First-principles data

With DFT-r2SCAN, we obtain for HfPdAu (Cmmm) a lightness (L*) of 70, a CIELAB red-green coordinate a* of -2, a CIELAB yellow-blue coordinate b* of -6 and a chroma (C*_ab) of 6.
Calculations on LaPdGe2 (Cmcm) with DFT-r2SCAN yield a lightness (L*) of 76, a CIELAB red-green coordinate a* of -1, a CIELAB yellow-blue coordinate b* of 5 and a chroma (C*_ab) of 5.
Calculations on Mg₆AlBi (Amm2) with DFT-r2SCAN yield a lightness (L*) of 93, a CIELAB red-green coordinate a* of 0.00, a CIELAB yellow-blue coordinate b* of 0.00 and a chroma (C*_ab) of 1.
With DFT-r2SCAN, we obtain for Ta₃IrN (Cmcm) a lightness (L*) of 78, a CIELAB red-green coordinate a* of 1, a CIELAB yellow-blue coordinate b* of 3 and a chroma (C*_ab) of 3.
With DFT-r2SCAN, we obtain for YAu2 (Cmcm) a lightness (L*) of 83, a CIELAB red-green coordinate a* of 0.00, a CIELAB yellow-blue coordinate b* of 19 and a chroma (C*_ab) of 19.
With DFT-r2SCAN, we obtain for ZrMn4Al (F-43m) a lightness (L*) of 82, a CIELAB red-green coordinate a* of 1, a CIELAB yellow-blue coordinate b* of 6 and a chroma (C*_ab) of 6.
Calculations on BaSr₂RhIn (P4/mmm) with DFT-r2SCAN yield a lightness (L*) of 71, a CIELAB red-green coordinate a* of 1, a CIELAB yellow-blue coordinate b* of 6 and a chroma (C*_ab) of 6.
Calculations on Au₂BiSb (Pmmn) with r2SCAN+rVV10 yield a lightness (L*) of 83, a CIELAB red-green coordinate a* of 2, a CIELAB yellow-blue coordinate b* of 4 and a chroma (C*_ab) of 5.
Calculations on Y₂PdPtIn₄ (Amm2) with DFT-r2SCAN yield a lightness (L*) of 78, a CIELAB red-green coordinate a* of 2, a CIELAB yellow-blue coordinate b* of 2 and a chroma (C*_ab) of 2.
Calculations on Hf₄SiC₂ (Cmcm) with DFT-r2SCAN yield a lightness (L*) of 71, a CIELAB red-green coordinate a* of 0.00, a CIELAB yellow-blue coordinate b* of -1 and a chroma (C*_ab) of 1.
With DFT-r2SCAN, we obtain for CeNiGa (P-62m) a lightness (L*) of 77, a CIELAB red-green coordinate a* of 0.00, a CIELAB yellow-blue coordinate b* of -2 and a chroma (C*_ab) of 2.
Calculations on Li₂Nb₂OsIrGa₂ (P4̄m2) with DFT-r2SCAN yield a lightness (L*) of 76, a CIELAB red-green coordinate a* of 0.00, a CIELAB yellow-blue coordinate b* of -1 and a chroma (C*_ab) of 1.
Calculations on MgTiPd₁₄ (P4/mmm) with DFT-r2SCAN yield a lightness (L*) of 86, a CIELAB red-green coordinate a* of 0.00, a CIELAB yellow-blue coordinate b* of 2 and a chroma (C*_ab) of 2.
With DFT-r2SCAN, we obtain for Ti₆IrZn₅ (Cmmm) a lightness (L*) of 79, a CIELAB red-green coordinate a* of -1, a CIELAB yellow-blue coordinate b* of 5 and a chroma (C*_ab) of 5.
With DFT-r2SCAN, we obtain for LaPdPtGa (P-6m2) a lightness (L*) of 70, a CIELAB red-green coordinate a* of 6, a CIELAB yellow-blue coordinate b* of 0.00 and a chroma (C*_ab) of 6.
With r2SCAN+rVV10, we obtain for Rb₃Sb₂OCl₁₀ (I4/mmm) a lightness (L*) of 35, a CIELAB red-green coordinate a* of -4, a CIELAB yellow-blue coordinate b* of -3 and a chroma (C*_ab) of 5.
With DFT-r2SCAN, we obtain for ZrBi (Cmcm) a lightness (L*) of 76, a CIELAB red-green coordinate a* of 1, a CIELAB yellow-blue coordinate b* of 4 and a chroma (C*_ab) of 4.
With DFT-r2SCAN, we obtain for SmScGe (I4/mmm) a lightness (L*) of 75, a CIELAB red-green coordinate a* of 2, a CIELAB yellow-blue coordinate b* of 4 and a chroma (C*_ab) of 5.
With DFT-r2SCAN, we obtain for Rh₆ZnIn₅ (Cmmm) a lightness (L*) of 77, a CIELAB red-green coordinate a* of 0.00, a CIELAB yellow-blue coordinate b* of 5 and a chroma (C*_ab) of 5.
With DFT-r2SCAN, we obtain for ScRhAu2 (P4/mmm) a lightness (L*) of 83, a CIELAB red-green coordinate a* of 1, a CIELAB yellow-blue coordinate b* of -1 and a chroma (C*_ab) of 2.
With DFT-r2SCAN, we obtain for MgNi3In2 (Cmmm) a lightness (L*) of 70, a CIELAB red-green coordinate a* of 2, a CIELAB yellow-blue coordinate b* of 7 and a chroma (C*_ab) of 7.
With DFT-r2SCAN, we obtain for TiPt₂Zn₂Ga (Pmc2₁) a lightness (L*) of 77, a CIELAB red-green coordinate a* of -1, a CIELAB yellow-blue coordinate b* of -2 and a chroma (C*_ab) of 2.
Calculations on La₂Ag₁₂Al₅ (R3̄m) with DFT-r2SCAN yield a lightness (L*) of 82, a CIELAB red-green coordinate a* of 2, a CIELAB yellow-blue coordinate b* of 6 and a chroma (C*_ab) of 7.
With DFT-r2SCAN, we obtain for Ni2ZrGa (P63/mmc) a lightness (L*) of 73, a CIELAB red-green coordinate a* of -2, a CIELAB yellow-blue coordinate b* of -5 and a chroma (C*_ab) of 5.
With DFT-r2SCAN, we obtain for Ta5RhPt4 (P4/mmm) a lightness (L*) of 82, a CIELAB red-green coordinate a* of -1, a CIELAB yellow-blue coordinate b* of 3 and a chroma (C*_ab) of 4.
With DFT-r2SCAN, we obtain for YTiZn2 (P4/mmm) a lightness (L*) of 76, a CIELAB red-green coordinate a* of 0.00, a CIELAB yellow-blue coordinate b* of 6 and a chroma (C*_ab) of 6.
Calculations on Ba₂PtAgN (P4/mmm) with r2SCAN+rVV10 yield a lightness (L*) of 66, a CIELAB red-green coordinate a* of 6, a CIELAB yellow-blue coordinate b* of -8 and a chroma (C*_ab) of 10.
Calculations on NiPSe (P213) with DFT-r2SCAN yield a lightness (L*) of 74, a CIELAB red-green coordinate a* of 0.00, a CIELAB yellow-blue coordinate b* of -5 and a chroma (C*_ab) of 5.
Calculations on IrZn₂Si (P6₃/mmc) with DFT-r2SCAN yield a lightness (L*) of 71, a CIELAB red-green coordinate a* of 0.00, a CIELAB yellow-blue coordinate b* of 1 and a chroma (C*_ab) of 1.
Calculations on Ir₃Zn₇ (C2/m) with DFT-r2SCAN yield a lightness (L*) of 76, a CIELAB red-green coordinate a* of 2, a CIELAB yellow-blue coordinate b* of 8 and a chroma (C*_ab) of 8.
Calculations on Fe₃Al₂Si (P6₃/mmc) with DFT-r2SCAN yield a lightness (L*) of 77, a CIELAB red-green coordinate a* of 0.00, a CIELAB yellow-blue coordinate b* of -2 and a chroma (C*_ab) of 2.
Calculations on CeEuP₂ (R3̄m) with r2SCAN+rVV10 yield a lightness (L*) of 70, a CIELAB red-green coordinate a* of 1, a CIELAB yellow-blue coordinate b* of 6 and a chroma (C*_ab) of 6.